First-principles data

r2SCAN meta-GGA run on Fe6AlGe (P4/mmm, No. 123) finished: energy above the lowest-energy combination of other phases = 32 meV per atom, cohesive energy = 4.53 eV/atom, Fermi-level density of states = 0.56 per eV per atom
HSE06+D3 run on CuAuInAlSe4 (I-4) (remark: with spin-orbit coupling) finished: energy above the lowest-energy combination of other phases = 51 meV per atom
r2SCAN meta-GGA run on Ir4Zn3Si (Im-3m) (remark: with spin-orbit coupling) finished: energy above the lowest-energy combination of other phases = 42 meV per atom
r²SCAN+rVV10 run on BaCuAgBiSb (P4/nmm, No. 129) (remark: with spin-orbit coupling) finished: energy above the lowest-energy combination of other phases = 53 meV per atom
r2SCAN meta-GGA run on Y15Bi16NiO48 (P1, No. 1) (remark: with spin-orbit coupling) finished: energy above the lowest-energy combination of other phases = 96 meV per atom
r2SCAN meta-GGA run on Cu2HgSiTe3S (Cm, No. 8) (remark: with spin-orbit coupling) finished: energy above the lowest-energy combination of other phases = 53 meV per atom